DFT results

DFT (LDA) gives wurtzite-structure Al0.67Sc0.33N with 2.08% of its cation sites occupied by In (fully relaxed, single Al31Sc16InN48 SQS, single domain) (remark: not checked against measurements) an elastic stiffness constant C11 of 306 GPa, an elastic stiffness constant C12 of 158 GPa, an elastic stiffness constant C13 of 141 GPa, an elastic stiffness constant C33 of 188 GPa and an elastic stiffness constant C44 of 99 GPa. r2SCAN+rVV10 gives wurtzite AlN with Sc on 16.7% of the cation sites, with the dopants filling whole columns along c (stress-free, Al40Sc8N48 cell, single domain) an elastic stiffness constant C11 of 354 GPa, an elastic stiffness constant C12 of 151 GPa, an elastic stiffness constant C13 of 122 GPa, an elastic stiffness constant C33 of 299 GPa and an elastic stiffness constant C44 of 112 GPa. DFT (LDA) predicts that polar o-Hf0.5Zr0.5O2 with 9.38% of the cations replaced by Ce (at zero stress, single quasirandom Zr15Hf14Ce3O64 supercell without domain walls, tensor axes: 1 long axis, 3 along P (P = 0 in fluorite)) (remark: not checked against measurements) has an elastic stiffness constant C11 of 393 GPa, an elastic stiffness constant C22 of 397 GPa, an elastic stiffness constant C33 of 383 GPa, an elastic stiffness constant C23 of 143 GPa, an elastic stiffness constant C13 of 137 GPa and an elastic stiffness constant C12 of 166 GPa. DFT-PBEsol predicts that (Zn, Ti)-codoped w-AlN with Zn on 8.33% and Ti on 8.33% of cation sites (film orientation (0001), -1% biaxial strain, single quasi-random Al40Zn4Ti4N48 supercell, mono-domain) (remark: not checked against measurements) has an elastic stiffness constant C11 of 362 GPa, an elastic stiffness constant C12 of 153 GPa, an elastic stiffness constant C13 of 118 GPa, an elastic stiffness constant C33 of 332 GPa and an elastic stiffness constant C44 of 95 GPa. DFT-PBEsol gives polar orthorhombic (Pca21) HfO2 with Gd on 12.5% of the cation sites and Ta on 12.5% of the cation sites (stress-free, one quasi-random Hf24Gd4Ta4O64 cell, single domain, axis 1 the long one and 3 along the polarization as counted from fluorite) (remark: not checked against measurements) an elastic stiffness constant C11 of 348 GPa, an elastic stiffness constant C22 of 376 GPa, an elastic stiffness constant C33 of 355 GPa, an elastic stiffness constant C23 of 126 GPa, an elastic stiffness constant C13 of 108 GPa and an elastic stiffness constant C12 of 141 GPa. DFT (LDA) predicts that wurtzite-structure GaN with 25% of its cation sites occupied by Sc (film orientation (0001), -2% biaxial strain, single quasi-random Ga36Sc12N48 supercell, mono-domain) (remark: not checked against measurements) has an elastic stiffness constant C11 of 322 GPa, an elastic stiffness constant C12 of 165 GPa, an elastic stiffness constant C13 of 135 GPa, an elastic stiffness constant C33 of 318 GPa and an elastic stiffness constant C44 of 70 GPa. DFT (r2SCAN) predicts that wurtzite Al0.75Sc0.25N with B on 4.17% of the cation sites (stress-free, one quasi-random Al34Sc12B2N48 cell, single domain) (remark: not checked against measurements) has an elastic stiffness constant C11 of 331 GPa, an elastic stiffness constant C12 of 148 GPa, an elastic stiffness constant C13 of 130 GPa, an elastic stiffness constant C33 of 251 GPa and an elastic stiffness constant C44 of 107 GPa. r2SCAN+rVV10 gives wurtzite GaN with Sc on 41.7% of the cation sites ((0001) film at +1% biaxial strain, one quasi-random Ga28Sc20N48 cell, single domain) (remark: not checked against measurements) an elastic stiffness constant C11 of 268 GPa, an elastic stiffness constant C12 of 139 GPa, an elastic stiffness constant C13 of 126 GPa, an elastic stiffness constant C33 of 175 GPa and an elastic stiffness constant C44 of 83 GPa. r2SCAN+rVV10 gives (Mg, V)-codoped w-AlN with Mg on 8.33% and V on 4.17% of cation sites (fully relaxed, single Al42Mg4V2N48 SQS, single domain) (remark: not checked against measurements) an elastic stiffness constant C11 of 375 GPa, an elastic stiffness constant C12 of 136 GPa, an elastic stiffness constant C13 of 111 GPa, an elastic stiffness constant C33 of 338 GPa and an elastic stiffness constant C44 of 113 GPa. DFT (r2SCAN) gives the polar Pca2₁ phase of ZrO2 with 3.12 cat.% Ca and compensating vacancies on 1.56% of O sites ((001) film, +1% biaxial strain, Zr31CaO63 SQS cell, single domain, axis 1 = long axis, axis 3 ∥ P (fluorite reference)) (remark: not checked against measurements) an elastic stiffness constant C11 of 288 GPa, an elastic stiffness constant C22 of 361 GPa, an elastic stiffness constant C33 of 357 GPa, an elastic stiffness constant C23 of 115 GPa, an elastic stiffness constant C13 of 86 GPa and an elastic stiffness constant C12 of 101 GPa. DFT (r2SCAN) gives polar o-HfO2 with 12.5% of the cations replaced by Te (at zero stress, single quasirandom Hf28Te4O64 supercell without domain walls, tensor axes: 1 long axis, 3 along P (P = 0 in fluorite)) (remark: not checked against measurements) an elastic stiffness constant C11 of 349 GPa, an elastic stiffness constant C22 of 357 GPa, an elastic stiffness constant C33 of 365 GPa, an elastic stiffness constant C23 of 122 GPa, an elastic stiffness constant C13 of 109 GPa and an elastic stiffness constant C12 of 147 GPa. DFT (LDA) gives polar orthorhombic (space group No. 29) HfO2 with Sn on 3.12% of cation sites and uncompensated V_O on 1.56% of the O sublattice (at zero stress, single quasirandom Hf31SnO63 supercell without domain walls, tensor axes: 1 long axis, 3 along P (P = 0 in fluorite)) (remark: not checked against measurements) an elastic stiffness constant C11 of 408 GPa, an elastic stiffness constant C22 of 391 GPa, an elastic stiffness constant C33 of 385 GPa, an elastic stiffness constant C23 of 130 GPa, an elastic stiffness constant C13 of 123 GPa and an elastic stiffness constant C12 of 157 GPa. r2SCAN+rVV10 gives wurtzite AlN with Sr on 25% of the cation sites and Ti on 25% of the cation sites (stress-free, one quasi-random Al24Sr12Ti12N48 cell, single domain) (remark: not checked against measurements) an elastic stiffness constant C11 of 223 GPa, an elastic stiffness constant C12 of 122 GPa, an elastic stiffness constant C13 of 99 GPa, an elastic stiffness constant C33 of 196 GPa and an elastic stiffness constant C44 of 69 GPa. DFT (r2SCAN) gives wurtzite-structure ZnO with 8.33% of its cation sites occupied by Mg (fully relaxed, single Zn44Mg4O48 SQS, single domain) (remark: not checked against measurements) an elastic stiffness constant C11 of 209 GPa, an elastic stiffness constant C12 of 126 GPa, an elastic stiffness constant C13 of 111 GPa, an elastic stiffness constant C33 of 216 GPa and an elastic stiffness constant C44 of 39 GPa. DFT-PBEsol gives wurtzite AlN with B on 16.7% of the cation sites ((0001) film at +1% biaxial strain, one quasi-random Al40B8N48 cell, single domain) (remark: not checked against measurements) an elastic stiffness constant C11 of 389 GPa, an elastic stiffness constant C12 of 130 GPa, an elastic stiffness constant C13 of 117 GPa, an elastic stiffness constant C33 of 356 GPa and an elastic stiffness constant C44 of 125 GPa. DFT-PBEsol gives the polar Pca2₁ phase of ZrO2 with 3.12 cat.% Pb and compensating vacancies on 1.56% of O sites (at zero stress, single quasirandom Zr31PbO63 supercell without domain walls, tensor axes: 1 long axis, 3 along P (P = 0 in fluorite)) (remark: not checked against measurements) an elastic stiffness constant C11 of 346 GPa, an elastic stiffness constant C22 of 345 GPa, an elastic stiffness constant C33 of 343 GPa, an elastic stiffness constant C23 of 115 GPa, an elastic stiffness constant C13 of 104 GPa and an elastic stiffness constant C12 of 133 GPa. DFT (r2SCAN) predicts that polar orthorhombic (Pca21) HfO2 with Sr on 3.12% of the cation sites and compensating vacancies on 1.56% of the O sites ((111) film at -3% biaxial strain, one quasi-random Hf31SrO63 cell, single domain, axis 1 the long one and 3 along the polarization as counted from fluorite) (remark: not checked against measurements) has an elastic stiffness constant C11 of 434 GPa, an elastic stiffness constant C22 of 405 GPa, an elastic stiffness constant C33 of 392 GPa, an elastic stiffness constant C23 of 135 GPa, an elastic stiffness constant C13 of 139 GPa and an elastic stiffness constant C12 of 177 GPa. DFT-PBEsol gives polar orthorhombic (Pca21) Hf0.5Zr0.5O2 with Lu on 6.25% of the cation sites and compensating vacancies on 1.56% of the O sites ((111) film at 0% biaxial strain, one quasi-random Hf15Zr15Lu2O63 cell, single domain, axis 1 the long one and 3 along the polarization as counted from fluorite) (remark: not checked against measurements) an elastic stiffness constant C11 of 364 GPa, an elastic stiffness constant C22 of 375 GPa, an elastic stiffness constant C33 of 373 GPa, an elastic stiffness constant C23 of 128 GPa, an elastic stiffness constant C13 of 117 GPa and an elastic stiffness constant C12 of 148 GPa. r2SCAN+rVV10 gives wurtzite Al0.75Sc0.25N with Mg on 2.08% of the cation sites and Zr on 2.08% of the cation sites (stress-free, one quasi-random Al34Sc12ZrMgN48 cell, single domain) (remark: not checked against measurements) an elastic stiffness constant C11 of 322 GPa, an elastic stiffness constant C12 of 147 GPa, an elastic stiffness constant C13 of 129 GPa, an elastic stiffness constant C33 of 242 GPa and an elastic stiffness constant C44 of 103 GPa. DFT-PBEsol predicts that wurtzite AlN with Zn on 8.33% of the cation sites and Hf on 8.33% of the cation sites ((0001) film at -3% biaxial strain, one quasi-random Al40Zn4Hf4N48 cell, single domain) (remark: not checked against measurements) has an elastic stiffness constant C11 of 379 GPa, an elastic stiffness constant C12 of 175 GPa, an elastic stiffness constant C13 of 124 GPa, an elastic stiffness constant C33 of 374 GPa and an elastic stiffness constant C44 of 81 GPa. DFT (LDA) predicts that wurtzite-structure ZnO with 8.33% of its cation sites occupied by Ca (film orientation (0001), 0% biaxial strain, single quasi-random Zn44Ca4O48 supercell, mono-domain) (remark: not checked against measurements) has an elastic stiffness constant C11 of 208 GPa, an elastic stiffness constant C12 of 134 GPa, an elastic stiffness constant C13 of 121 GPa, an elastic stiffness constant C33 of 200 GPa and an elastic stiffness constant C44 of 36 GPa. DFT (LDA) gives (Ca, Hf)-codoped w-Al0.75Sc0.25N with Ca on 8.33% and Hf on 8.33% of cation sites (fully relaxed, single Al28Sc12Hf4Ca4N48 SQS, single domain) (remark: not checked against measurements) an elastic stiffness constant C11 of 276 GPa, an elastic stiffness constant C12 of 156 GPa, an elastic stiffness constant C13 of 138 GPa, an elastic stiffness constant C33 of 168 GPa and an elastic stiffness constant C44 of 95 GPa. DFT (LDA) gives polar o-HfO2 with 6.25% of the cations replaced by Si ((001) film, -3% biaxial strain, Hf30Si2O64 SQS cell, single domain, axis 1 = long axis, axis 3 ∥ P (fluorite reference)) (remark: not checked against measurements) an elastic stiffness constant C11 of 490 GPa, an elastic stiffness constant C22 of 395 GPa, an elastic stiffness constant C33 of 400 GPa, an elastic stiffness constant C23 of 170 GPa, an elastic stiffness constant C13 of 156 GPa and an elastic stiffness constant C12 of 227 GPa. DFT (LDA) gives (Li, Ti)-codoped w-GaN with Li on 12.5% and Ti on 25% of cation sites (fully relaxed, single Ga30Ti12Li6N48 SQS, single domain) (remark: not checked against measurements) an elastic stiffness constant C11 of 278 GPa, an elastic stiffness constant C12 of 129 GPa, an elastic stiffness constant C13 of 109 GPa, an elastic stiffness constant C33 of 224 GPa and an elastic stiffness constant C44 of 75 GPa.